Relaxed structures from a DFT study of a free-standing (001) film of 2 cation layers cut from polar orthorhombic (Pca21) ZrO2; polar axis c, 1×2 cell, with 1 × (O²⁻ added on the positive face and O²⁻ taken off on the negative face) per 53 Å² cell, faces named by its polarization as cut

They can include metastable forms, forms that only their symmetry keeps from distorting, and reference structures, such as a clean host or a free molecule. Many lattices were held, and may come from another functional. Learned potentials proposed many of the starting structures, and made any amorphous part.

A film (16 O and 8 Zr atoms), relaxed in r2SCAN+rVV10:
24
Lattice="5.0622 0 0 0 10.5463 0 0 0 18.6" pbc="T T F"
O 2.373 1.462 7.007
O 4.846 6.814 7.081
O 4.713 3.982 7.2
Zr 3.502 2.698 8.048
O 1.935 8.794 8.025
O 4.493 9.998 8.041
Zr 1.4 0.17 8.187
Zr 0.582 5.407 8.239
Zr 3.869 8.088 8.22
O 0.039 1.686 8.943
O 2.179 4.003 8.921
O 2.391 6.504 8.958
O 2.543 1.396 9.655
O 4.917 6.836 9.665
O 4.827 4.244 9.932
Zr 4.184 0.244 10.306
Zr 1.565 7.99 10.266
O 3.429 8.905 10.274
O 0.948 9.932 10.256
Zr 3.139 5.286 10.526
Zr 1.077 2.745 10.563
O 4.932 1.565 11.593
O 2.326 3.86 11.591
O 2.279 6.748 11.588

A film (16 O and 8 Zr atoms), relaxed in r2SCAN+rVV10:
24
Lattice="5.0622 0 0 0 10.5463 0 0 0 19.2" pbc="T T F"
O 2.276 3.758 7.012
O 0.09 1.587 7.27
O 4.844 4.757 7.453
O 2.437 6.843 7.714
Zr 3.877 3.105 7.831
Zr 1.489 5.137 8.281
Zr 0.952 0.362 8.456
O 4.498 9.575 8.502
Zr 3.527 7.823 8.959
O 2.695 1.465 9.069
O 2.961 4.081 9.459
O 0.137 6.712 9.508
O 2.117 9.229 9.735
O 0.256 1.181 10.124
O 0.454 3.991 10.072
Zr 3.637 0.022 10.512
O 2.741 6.655 10.545
Zr 1.929 2.69 10.713
Zr 4.065 5.101 11.047
Zr 0.977 7.623 11.097
O 4.519 8.909 11.208
O 2.599 1.058 11.74
O 2.929 3.848 12.005
O 0.233 6.222 12.188

A film (16 O and 8 Zr atoms), relaxed in r2SCAN+rVV10:
24
Lattice="5.0622 0 0 0 10.5463 0 0 0 19" pbc="T T F"
O 2.795 8.95 6.99
O 3.118 1.256 7.113
O 4.86 6.368 7.273
O 0.223 3.514 7.621
Zr 1.954 10.355 7.995
Zr 3.897 7.8 8.158
Zr 3.794 2.529 8.417
Zr 0.755 5.2 8.566
O 0.316 9.211 8.571
O 2.328 6.557 9.004
O 2.483 3.946 9.24
O 2.348 1.288 9.502
O 2.776 9.309 9.674
O 4.813 6.831 9.911
O 4.839 1.632 10.043
O 5.044 4.317 10.275
Zr 1.162 8.179 10.514
Zr 3.248 5.495 10.704
Zr 1.527 2.696 10.829
Zr 3.672 0.23 10.916
O 0.075 9.505 11.493
O 2.352 7.06 11.603
O 2.443 4.121 11.84
O 2.449 1.287 12.01

A film (16 O and 8 Zr atoms), relaxed in r2SCAN+rVV10:
24
Lattice="5.0622 0 0 0 10.5463 0 0 0 19.3" pbc="T T F"
O 2.665 8.68 6.998
O 2.928 1.275 7.075
O 0.084 6.463 7.344
Zr 1.908 10.235 7.904
O 0.249 3.518 8.095
Zr 4.059 7.93 8.142
O 0.03 9.67 8.077
Zr 3.687 2.4 8.467
Zr 0.919 5.348 8.695
O 2.675 6.365 8.915
O 2.182 1.139 9.494
O 2.62 3.88 9.563
O 2.603 9.152 9.653
O 5.012 6.933 9.934
O 4.63 1.612 10.101
Zr 1.235 2.615 10.625
Zr 3.544 5.596 10.603
O 0.217 4.469 10.677
Zr 3.33 0.151 11.104
Zr 1.399 8.302 11.131
O 4.952 9.547 11.227
O 2.382 6.544 11.777
O 2.359 1.862 11.971
O 2.376 9.47 12.302

A film (16 O and 8 Zr atoms), relaxed in r2SCAN+rVV10:
24
Lattice="5.0622 0 0 0 10.5463 0 0 0 18.4" pbc="T T F"
O 2.661 1.431 6.992
O 4.931 3.839 6.992
O 4.93 6.704 6.992
O 2.662 9.113 6.992
Zr 3.796 2.635 8.022
Zr 3.797 7.908 8.022
Zr 0.672 5.272 8.097
Zr 1.858 10.545 8.097
O 0.217 1.298 8.745
O 2.314 3.973 8.745
O 2.313 6.571 8.745
O 0.218 9.246 8.745
O 2.748 1.298 9.655
O 4.845 3.973 9.655
O 4.844 6.571 9.655
O 2.749 9.246 9.655
Zr 4.39 -0.001 10.303
Zr 3.203 5.272 10.303
Zr 1.265 2.636 10.378
Zr 1.265 7.909 10.378
O 0.13 1.432 11.408
O 2.4 3.84 11.408
O 2.4 6.705 11.408
O 0.132 9.113 11.408

A film (16 O and 8 Zr atoms), relaxed in r2SCAN+rVV10:
24
Lattice="5.0622 0 0 0 10.5463 0 0 0 18.6" pbc="T T F"
O 5.058 3.959 7.038
O 2.529 9.231 7.005
O 0.199 1.141 7.135
O 4.86 6.776 7.134
Zr 3.639 7.979 8.055
Zr 1.419 10.483 8.055
Zr 4.348 2.563 8.205
Zr 0.71 5.354 8.205
O 2.77 1.31 8.819
O 2.289 6.606 8.819
O 2.529 3.958 8.904
O 5.06 9.232 8.885
O 5.06 3.959 9.696
O 2.529 9.231 9.715
O 0.238 1.31 9.782
O 4.82 6.606 9.781
Zr 1.817 2.562 10.395
Zr 3.242 5.353 10.395
Zr 1.108 7.979 10.545
Zr 3.951 10.483 10.545
O 2.73 1.141 11.466
O 2.329 6.775 11.465
O 2.53 3.958 11.562
O 5.061 9.232 11.595
